Task: estimate the LDA result for Hf2TiSiO8 in I-4m2.
Answer: alloy formation enthalpy from the I41/amd parent compounds HfSiO4 and HfTiO4 10.80 meV/atom